1. Co4CdIn3 (P4/mmm, No. 123): r2SCAN theoretical electronic band gap 0.00 eV
2. Fe4C3O (R-3m, No. 166): HSE06 (remark: doubtful: the cell isn't fully relaxed) theoretical electronic band gap 0.00 eV
3. trigonal potassium fluorogermanate, under biaxial strain of +2.4% in the (0001) plane: mBJ theoretical electronic band gap 9.29 eV
4. ordered MnClBr0.5I0.5 (R3m, No. 160), +0.5% uniaxial deformation along [0001]: HSE06 theoretical electronic band gap 2.90 eV
5. ordered Hf0.25Zr0.25Ti0.5SSe (C2/m, No. 12), at a pressure of 1 GPa: rev-vdW-DF2 theoretical electronic band gap 0.00 eV
6. Mg2Pb3S3Se2 (Imm2), at 2 GPa: r2SCAN theoretical electronic band gap 0.81 eV
7. Mn2AlSi (I4/mmm), spins alternating (001) planes: r2SCAN-L theoretical electronic band gap 0.00 eV
8. Na2H11PO8 (Pmn21): CAM-B3LYP theoretical electronic band gap 10.34 eV
9. Pb5Se4Te (R3m): PBEsol theoretical electronic band gap 0.42 eV
10. MgPb3S4 (C2/m), -1% biaxial strain in the (001) plane: PBEsol theoretical electronic band gap 0.43 eV
11. In5AlP2As4 (P4mm, No. 99), +2% uniaxial deformation along [110]: HSE06 theoretical electronic band gap 0.00 eV
12. Pd3Sn (Fm-3m, No. 225), at the lattice parameters of Li3Sn: HSE06 theoretical electronic band gap 0.00 eV
13. Al2NP (R3m, No. 160), under biaxial strain of +1.6% in the (10-10) plane: sX-LDA theoretical electronic band gap 0.00 eV
14. Pt6In (R-3, No. 148): HSEsol theoretical electronic band gap 0.00 eV
15. AsNi2GaO6 (R3), on the lattice of SbNi2GaO6: evGW0@r2SCAN theoretical electronic band gap 2.35 eV
16. orthorhombic indium(III) tungstate: DD-r2SCANH theoretical electronic band gap 8.10 eV
17. Zr2VS4Se2 (P3m1, No. 156): r2SCAN+D3(BJ) theoretical electronic band gap 0.00 eV
18. Li4HF3 (Pm-3m), -0.75% uniaxial strain along [111]: rSCAN theoretical electronic band gap 7.77 eV
19. K2CuAgHf2Se6 (Amm2, No. 38), at the lattice parameters of K2CuAgHf2S6: HSE06 theoretical electronic band gap 0.91 eV
20. La2NiSb (Pnma, No. 62), -1% uniaxial deformation along [001]: HSEsol theoretical electronic band gap 0.00 eV
21. CoPdGeSi3 (R3m, No. 160): HSE12+SOC theoretical electronic band gap 0.00 eV
22. Ba2LaNbO6 (C2/m, No. 12), -1.5% uniaxial deformation along [010]: HSE06 theoretical electronic band gap 4.65 eV
23. Mo2Ru7Co (P3m1): HSE06 theoretical electronic band gap 0.00 eV
24. AgGaSO (Pc, No. 7), P1 ordering, 50% unlike pairs: GW (G0W0 from r2SCAN) theoretical electronic band gap 1.61 eV